Crystal, Space group, Case, Method, Curie temperature from HSE06 energy mapping [K], measured
orthorhombic Ti₂VO₄, "Fdd2, no. 43", transition: Curie, "HSE06 fit to orders, Monte Carlo", 470, -
orthorhombic SnVO₄, "Cmmm, no. 65", transition: Curie, "HSE06 fit to orders, Monte Carlo", 7, -
spinel MnFe2O4, Fd-3m, transition: Curie, "HSE06 fit to orders, Monte Carlo", 543, "Curie temperature 573 K (spinel, about 80% normal spinel)"
orthorhombic Co₂Mn₃O₈, "Pmn2₁, no. 31", transition: Curie, "HSE06 fit to orders, Monte Carlo", 134, -
YMnFeO5, Pbam, transition: Curie, "HSE06 fit to orders, Monte Carlo", 111, -
rhombohedral NiPtF₆, "R3̄, no. 148", -, "HSE06 fit to orders, Monte Carlo", 7, Curie temperature 8 K
SrAg2MnV2O8, C2/c, transition: Curie, "HSE06 fit to orders, Monte Carlo", 1, -
MnFeGaO4, Imma, transition: Curie, "HSE06 fit to orders, Monte Carlo", 286, "MnFeGaO4 (spinel, Fd-3m): Curie temperature 223 K"
ZnCoFe4O8, F-43m, transition: Curie, "HSE06 fit to orders, Monte Carlo", 194, "Co0.5Zn0.5Fe2O4 (alloy, Fd-3m): Curie temperature 543 K (ceramic)"
rhombohedral MgMoF₆, "R3̄, no. 148", -, "HSE06 fit to orders, Monte Carlo", 1, -
MgCr2Se4, Fd-3m, -, "HSE06 fit to orders, Monte Carlo", 132, -
AlVO3, R3c, transition: Curie, "HSE06 fit to orders, Monte Carlo", 44, -
pyrochlore Mn₂Sc₂O₇, -, -, "HSE06 fit to orders, Monte Carlo", 48, -